bare TiN(100), reaction C8H17S* → C8H16 + SH* at a full inhibitor layer of 1-octanethiol (bound by OctSH → C8H17S* + ½ H2; 5.6 per nm²), 1.78 nm² cell by transition-state theory on rev-vdW-DF2//r2SCAN+rVV10 (remark: r2SCAN+rVV10 missed its lab check on layers' densities and losses; with estimated vibrations) → log10 of the net rate per site in s⁻¹ at 150 °C, for this reaction in the absence of competing ones -20.3, log10 of the net rate per site in s⁻¹ at 250 °C, for this reaction in the absence of competing ones -13.8, log10 of the net rate per site in s⁻¹ at 350 °C, for this reaction in the absence of competing ones -9.4, log10 of the net rate per site in s⁻¹ at 450 °C, for this reaction in the absence of competing ones -6.2
OH-terminated amorphous HfO₂ (6.7 OH nm⁻²), GaCl3 adsorbed on a full inhibitor layer of (dimethylamino)trimethylsilane (bound by SiMe3(NMe2) + H* → SiC3H9* + C2H7N; 2.5 per nm²), in-plane cell area 1.19 nm², pressure of the gas 10 Pa by transition-state theory on rev-vdW-DF2//r2SCAN+rVV10 (remark: not checked against measurements; one patch of a glass that a learned potential made; with estimated vibrations) → log10 θ_eq of the intact molecule at 250 °C, neglecting reactions -0.1
OH-terminated amorphous SiO₂ (4.1 OH nm⁻²), reaction O-H* + ZrCp(NMe2)3 → O-Zr(C5H5)(NMe2)2* + HNMe2 (ZrCp(NMe2)3 = (cyclopentadienyl)tris(dimethylamido)zirconium) at a full inhibitor layer of (dimethylamino)trimethylsilane (bound by SiMe3(NMe2) + H* → SiC3H9* + C2H7N; 2.8 per nm²), less one molecule per cell,, in-plane cell area 1.45 nm², pressure of the gas 10 Pa by transition-state theory on HSE06-D3(BJ)//r2SCAN+rVV10 (remark: not checked against measurements; an unconfirmed saddle; one patch of a glass that a learned potential made; the slab has a lower form; with estimated vibrations) → k_B T² d ln k/dT for the reaction from the adsorbed state at 250 °C 0.19 eV, log10(k/s⁻¹) from the adsorbed state at 250 °C 9.9, log10(k_rev/s⁻¹) at 250 °C 10.8, lg of the reactive collision probability at the surface at 250 °C -2.0
a-MoO₃ surface (4.1 OH nm⁻²) representing the native oxide of molybdenum, reaction Ru(EtCp)2 → C14H17Ru* + H* (by C-H scission; Ru(EtCp)2 = bis(ethylcyclopentadienyl)ruthenium) at a full inhibitor layer of 3-hexyne (bound by hexyne + H* → C6H11*; 2.7 per nm²), in-plane cell area 1.46 nm², pressure of the gas 10 Pa by transition-state theory on HSE06-D3(BJ)//r2SCAN+rVV10 (remark: not checked against measurements; a higher saddle may lie on the way; no saddle was found; one patch of a glass that a learned potential made; the product can fall back, so it assumes a further step that takes 1 s; the products lie above the transition state; with estimated vibrations) → log10 of the net rate per site in s⁻¹ at 150 °C, for this reaction in the absence of competing ones -10.6, log10 of the net rate per site in s⁻¹ at 250 °C, for this reaction in the absence of competing ones -11.2, log10 of the net rate per site in s⁻¹ at 350 °C, for this reaction in the absence of competing ones -11.7
clean tungsten (110) surface, reaction [C6H6N]* + AlCl3 → Cl* + [C6H6N]AlCl2* at a full inhibitor layer of aniline (bound by aniline → C6H6N* + ½ H2; 2.7 per nm²), in-plane cell area 1.48 nm², pressure of the gas 10 Pa by transition-state theory on optB88-vdW//r2SCAN+rVV10 (remark: not checked against measurements; with estimated vibrations) → k_B T² d ln k/dT for the reaction from the adsorbed state at 250 °C 1.33 eV, log10(k/s⁻¹) from the adsorbed state at 250 °C 0.3, log10(k_rev/s⁻¹) at 250 °C 4.5, log10 of the forward rate per site in s⁻¹ at 250 °C, ignoring the reverse reaction 0.3
bare TiN(100) vs. a-SiO₂, σ(OH) = 4.1 nm⁻², initial uptake of bis(1-dimethylamino-2-propoxo)copper with no inhibitor, gas-phase precursor at a pressure of 10 Pa by transition-state theory on rev-vdW-DF2//r2SCAN+rVV10 (no better than guessing on published processes) (remark: this method missed its lab check on sticking probabilities; first steps on ideal surfaces, not a film's selectivity; one patch of a glass that a learned potential made; the slab has a lower form; this approach missed its lab check on selectivity; uptake on TiN(100) may be too high) → decimal log of the ratio of uptake rates on TiN(100) and on SiO₂ at 150 °C 0.0, decimal log of the ratio of uptake rates on TiN(100) and on SiO₂ at 250 °C 0.0, decimal log of the ratio of uptake rates on TiN(100) and on SiO₂ at 350 °C 0.0
bare tetragonal W₂N(001), β-Mo₂N-type, reaction MoO2Cl2 → MoO2Cl* + Cl* at a full inhibitor layer of (dimethylamino)trimethylsilane (bound by SiMe3(NMe2) → SiC5H14N* + ½ H2; 2.0 per nm²), lateral cell area: 1.46 nm² by rev-vdW-DF2//r2SCAN+rVV10 (remark: not checked against measurements; its electronic state is in doubt; the slab has a lower form) → reaction energy before product desorption, relative to the separated reactants -5.22 eV
pair of bare Mo(110) and, as its reference, amorphous SiO₂ with 4.1 OH/nm², initial uptake of bis(cyclopentadienyl)cobalt with no inhibitor, gas-phase precursor at a pressure of 10 Pa by transition-state theory on rev-vdW-DF2//r2SCAN+rVV10 (no better than guessing on published processes) (remark: this method missed its lab check on sticking probabilities; first steps on ideal surfaces, not a film's selectivity; one patch of a glass that a learned potential made; the slab has a lower form; this approach missed its lab check on selectivity; uptake on Mo(110) may be too high) → orders of magnitude by which uptake on Mo(110) is faster than on SiO₂ at 150 °C 11.5, orders of magnitude by which uptake on Mo(110) is faster than on SiO₂ at 250 °C 9.1, orders of magnitude by which uptake on Mo(110) is faster than on SiO₂ at 350 °C 7.5
bare Ru(0001), bis(ethylcyclopentadienyl)ruthenium adsorbed on a full inhibitor layer of imidazole (bound by imidazole → C3H3N2* + ½ H2; 4.4 per nm²), less one molecule per cell,, 1.57 nm² cell, gas at 10 Pa by transition-state theory on optB88-vdW//r2SCAN+rVV10 (remark: not checked against measurements; with estimated vibrations) → log10 θ_eq of the intact molecule at 250 °C, neglecting reactions -5.4
H/4H-SiC(0001) (one H on every first-layer Si), MoF6 adsorbed, lateral cell area: 0.98 nm² by r2SCAN+rVV10 (remark: not checked against measurements; an electron probably moves on adsorption; on the hexagonally stacked one of this polytype's two terraces) → ΔE_ads for the molecularly adsorbed state (negative = stable) -0.23 eV
clean copper (111) surface, reaction [C2H3O2]* + HfCp2Me2 → Me* + [C2H3O2]Hf(C5H5)2Me* (HfCp2Me2 = bis(cyclopentadienyl)dimethylhafnium) at a full inhibitor layer of acetic acid (bound by AcOH → C2H3O2* + ½ H2; 6.7 per nm²), lateral cell area: 1.48 nm² by r2SCAN+rVV10 (remark: not checked against measurements; a product has no bond to the surface, and might desorb) → reaction energy before product desorption, relative to the separated reactants -0.77 eV
clean cobalt (0001) surface, reaction C4H10O3P* + H2O → BuPO3H2 + OH* at a full inhibitor layer of butylphosphonic acid (bound by BuPO3H2 → PC4H10O3* + ½ H2; 5.4 per nm²), in-plane cell area 1.47 nm², pressure of the gas 10 Pa by transition-state theory on r2SCAN+rVV10 (remark: this method missed its lab check on layers' densities and losses; a structure isn't fully relaxed) → k_B T² d ln k_des/dT for the gaseous product at 250 °C 1.27 eV, log10 of the prefactor of desorption of the gaseous product in s⁻¹ at 250 °C 22.1, log10(k_des/s⁻¹) of the gaseous product at 250 °C 9.9
clean molybdenum (110) surface, reaction AlCl3 → AlCl* + Cl* + Cl* at a full inhibitor layer of (dimethylamino)trimethylsilane (bound by SiMe3(NMe2) → SiC5H14N* + ½ H2; 2.0 per nm²), lateral cell area: 1.54 nm² by rev-vdW-DF2//r2SCAN+rVV10 (remark: not checked against measurements; a higher saddle may lie on the way; the inhibitors move aside, over an unknown barrier) → ΔE_TS (vs. separated reactants) -1.96 eV, barrier height measured from the adsorbed state 0.03 eV
Si₀.₅Ge₀.₅(100) with Si-OH and Ge-H on every dimer, zigzagging between the two sides of the row, reaction Ru(tmm)(CO)3 → Ru(tmm)(CO)2* + CO (Ru(tmm)(CO)3 = tricarbonyl(trimethylenemethane)ruthenium) at a full inhibitor layer of (dimethylamino)trimethylsilane (bound by SiMe3(NMe2) + H* → SiC3H9* + C2H7N; 3.3 per nm²), in-plane cell area 1.22 nm², pressure of the gas 10 Pa by transition-state theory on HSE06-D3(BJ)//r2SCAN+rVV10 (remark: not checked against measurements; from a constrained structure, not a true saddle; one random arrangement of the alloy; with estimated vibrations) → log10(k/s⁻¹) from the adsorbed state at 250 °C -48.8
W native oxide, modeled as a-WO₃ with 4.1 OH/nm², reaction O-H* + MoCl5 → O-MoCl4* + HCl at a full inhibitor layer of trimethoxy(propyl)silane (bound by Si(nPr)(OMe)3 + H* → SiC5H13O2* + CH4O; 2.0 per nm²), less one molecule per cell,, in-plane cell area 1.46 nm², pressure of the gas 10 Pa by transition-state theory on optB88-vdW//r2SCAN+rVV10 (remark: not checked against measurements; from a constrained structure, not a true saddle; one patch of a glass that a learned potential made; with estimated vibrations) → k_B T² d ln k/dT for the reaction from the adsorbed state at 400 °C 0.93 eV, log10(k/s⁻¹) from the adsorbed state at 400 °C 6.3, lg of the reactive collision probability at the surface at 400 °C -3.5
hydroxylated monoclinic ZrO2(-111), with 4.5 bridging OH per nm², reaction O-H* + Ru(cymene)(chd) → O-Ru(cymene)(chd·H)* (Ru(cymene)(chd) = (1,3-cyclohexadiene)(p-cymene)ruthenium), 1.33 nm² cell by r2SCAN+rVV10 (remark: not checked against measurements) → reaction energy before product desorption, relative to the separated reactants -0.26 eV
amorphous Al₂O₃ surface of 7.2 OH/nm² carrying the O-MoO₂Br* product of the MoO₂Br₂ step O-H* + MoO₂Br₂ → O-MoO₂Br* + HBr, reaction MoO2Br* + H2 → MoHO2* + HBr, lateral cell area: 1.11 nm² by ωB97M-V//r2SCAN+rVV10 (remark: not checked against measurements; one patch of a glass that a learned potential made; the slab has a lower form) → barrier height measured from the adsorbed state 1.85 eV, ΔE_TS (vs. separated reactants) 1.72 eV, reaction energy before product desorption, relative to the separated reactants 0.90 eV, E(separated products) − E(separated reactants) 1.22 eV, product desorption energy 0.32 eV
non-crystalline RuO₂ skin on Ru(0001) carrying 3.8 OH groups per nm² (native oxide of ruthenium, modelled), reaction AlMe2(OiPr) → C5H12AlO* + H* (by C-H scission; AlMe2(OiPr) = isopropoxodimethylaluminium), lateral cell area: 1.57 nm² by r2SCAN+rVV10 (remark: this method missed its lab check on barriers; a lower, reacted state exists; one patch of a glass that a learned potential made; other bonds change too; the adsorbed molecule has a nearly broken bond; the reference surface relaxed to a lower form) → barrier height measured from the adsorbed state 1.91 eV
Cu native-oxide surrogate, Cu₂O(100) with 5.6 bridging OH per square nanometer, reaction O-[C4H12NSi]* + HfCl4 → O-HfCl3* + [C4H12NSi]Cl at a full inhibitor layer of bis(dimethylamino)dimethylsilane (bound by SiMe2(NMe2)2 + H* → SiC4H12N* + C2H7N; 1.4 per nm²), less one molecule per cell,, lateral cell area: 1.43 nm² by optB88-vdW//r2SCAN+rVV10 (remark: not checked against measurements) → ΔE_TS (vs. separated reactants) 0.35 eV, barrier height measured from the adsorbed state 2.02 eV, reaction energy before product desorption, relative to the separated reactants -0.78 eV, E(separated products) − E(separated reactants) -0.15 eV
Co native oxide surface model: wurtzite CoO(0001), 5.7 OH/nm², all bridging, reaction Ru(tmm)(CO)3 → C7H5O3Ru* + H* (by C-H scission; Ru(tmm)(CO)3 = tricarbonyl(trimethylenemethane)ruthenium) at a full inhibitor layer of ethanol (bound by EtOH + OH* → C2H5O* + H2O; 5.7 per nm²), lateral cell area: 1.40 nm² by r2SCAN+rVV10 (remark: not checked against measurements; an unconfirmed saddle; the inhibitors move aside, over an unknown barrier) → ΔE_TS (vs. separated reactants) 2.44 eV, barrier height measured from the adsorbed state 2.82 eV, change in transition-state energy on inhibition, inhibited minus uninhibited, most favourable site on each surface 2.21 eV